Calculated properties

| formula | symmetry | system | theory | remark | result | experimental value |
|---|---|---|---|---|---|---|
| GaAlTi₄C₂ | P-6m2 | - | PET-OMat-S (machine-learned potential) | - | heat of formation -0.8 eV atom⁻¹ | - |
| ZrHf₅Sc₂N₈ | I4/mmm | - | PET-OMat-S (machine-learned potential) | - | mean atomic volume 12 Å3/atom | - |
| CsCl-type UAs | - | - | rVV10 | - | net magnetization 1.4 μB per atom | - |
| Nb₃Se | Pm-3n | - | MS-B86bl | - | mean atomic volume 17 Å3/atom | - |
| BiPb₃O₆ | R-3 | - | SevenNet-l3i5 (machine-learned potential) | without LO-TO splitting | highest-frequency Γ mode without LO–TO splitting 464 1/cm | - |
| Na₂SrS₂ | P-3m1 | on the lattice of SrAg2S2 | HSE06 hybrid DFT | - | theoretical bandgap 4.4 eV | - |
| Au₂Mo | Cmcm | - | DFT-LDA | doubtful: it includes the strain energy of another functional's geometry | heat of formation 0.2 eV atom⁻¹ | - |
| PbCu₈ | I4/mmm | - | SevenNet-0 (machine-learned potential) | - | heat of formation 0.1 eV atom⁻¹ | - |
| Au₄Ti | I4/m | +1% biaxial strain in the (001) plane | GGA-PBEsol | - | mean atomic volume 17 Å3/atom | - |
| CrCdTlBr₆ | P312 | - | DFT-LDA | - | net magnetization 0.3 μB per atom | - |
| ZrCu₂Cs₂Te₄ | C222 | -2.25% biaxial strain in the (001) plane, other dimensions held | HSE06 hybrid DFT | - | average nearest-neighbour interatomic distance 2.931 angstrom; shortest center-to-vertex distance in the Zr coordination polyhedron 2.717 angstrom; longest Zr bond length in the first coordination shell 2.717 angstrom | - |
| MgGeO₃ | R-3 | R-3 order with 62% unlike pairs | GGA-PBEsol | - | heat of formation -2.1 eV atom⁻¹ | MgGeO3 (phase not stated): formation enthalpy = -1208.3 kJ/mol (298 K) |
| YMg₂SbO₆ | R3 | +1.2% shear strain between [0001] and [1-100] | HSE06 hybrid DFT | doubtful | harmonic mean of the directional hole effective masses 3.333 m0 | - |
| V₃WO₈ | P2/m | +2.4% shear strain between [010] and [001] | GGA-PBEsol | - | DOS within ~0.4 eV of EF 0.483 states/eV per atom; spin polarisation of the electronic states near the Fermi level 62.93 %; highest spin moment of any atom 1.335 μB; E_strained − E_unstrained 2.279 meV/atom; σ_shear 3.010 GPa | - |
| Al₄Au₃Ba₂As | P-4m2 | - | GGA-PBEsol | without LO-TO splitting | highest-frequency Γ mode without LO–TO splitting 269 1/cm | - |
| MoW₃Se₄Te₄ | Cm | +1% uniaxial strain along [100] | rev-vdW-DF2 | - | mean atomic volume 23 Å3/atom | - |
| ZrZnO₃ | Pnma | - | rigid-ion Morse (force field) | - | mean atomic volume 12 Å3/atom | - |
| GaAlIn₂Pt₁₂ | I4/mmm | - | GGA-PBEsol | - | heat of formation -0.5 eV atom⁻¹ | - |
| Zn₃MgSeTe₃ | R3m | on the lattice of MgCd3SeTe3 | SG4 | - | theoretical bandgap 0.8 eV | - |
| SnSr₂BaO | P4/mmm | - | BLYP | - | heat of formation -1.6 eV atom⁻¹ | - |
| Ga₄CuMnSc₂ | Amm2 | - | GAM | - | DOS within ~0.2 eV of EF 0.510 states/eV per atom; spin polarisation of the electronic states near the Fermi level -41.74 %; highest spin moment of any atom 3.085 μB | - |
| In₃S₄ | Fd-3m | +2% biaxial strain in the (001) plane | GGA-PBEsol | doubtful | E_strained − E_unstrained 2.722 meV/atom | - |
| Ir₃Ba₂O₈ | C2/m | +2.4% biaxial strain in the (001) plane | r2SCAN meta-GGA | - | E_strained − E_unstrained 7.824 meV/atom; average in-plane stress (σxx + σyy)/2 (tensile > 0) 3.589 GPa | - |
| Ta₆Ti₂Zr | C2/m | - | GGA-PBEsol | - | avg. NN distance at the Ta site (14 neighbors) 3.038 angstrom | - |
| Gd₃CdO | R-3m | - | r2SCAN meta-GGA | - | DOS within ~0.4 eV of EF 0.654 states/eV per atom; isotropic shear modulus μ (Hill approximation) 46.59 GPa; Hill Young's modulus EH 116.6 GPa; elastic stiffness coefficient c11 138.2 GPa; elastic stiffness coefficient c12 48.72 GPa; elastic stiffness coefficient c13 48.25 GPa | - |
| NiPd₆Co₂ | Fmmm | +0.75% biaxial strain in the (001) plane | MACE-MPA-0 (machine-learned potential) | - | mean atomic volume 14 Å3/atom | - |
| SnTi₄SiC₂ | P-6m2 | - | PET-OMat-S (machine-learned potential) | - | elastic stiffness coefficient c44 113.9 GPa; ν_VRH 0.220; speed of sound (longitudinal, polycrystalline) 7.253 km s⁻¹; speed of sound (shear waves, polycrystal) 4.345 km s⁻¹; Debye temperature from elastic constants 593.7 K | - |
| SiO2 | P21/c | -2.25% biaxial strain in the (100) plane, other dimensions held | rev-vdW-DF2 | - | theoretical bandgap 6.3 eV | unstrained SiO2 (α-quartz, P3121): band gap = 8.9 eV |
| BaAgNaSe2 | Cmme | - | r2SCAN meta-GGA | - | bulk modulus B0 37 GPa | - |
| Ni₂Nb | I4/mmm | - | PBEsol+DMFT | - | largest paramagnetic-state d-shell local moment at long times 0.109 μB; max. instantaneous d moment 1.746 μB; mass enhancement m*/m 1.244 | - |
| ULi₃O₄ | I4/mmm | - | r2SCAN meta-GGA | - | highest spin moment of any atom 1.090 μB | - |
| MoAg4 | I4/m | - | MACE-MPA-0 (machine-learned potential) | - | mean atomic volume 17 Å3/atom | - |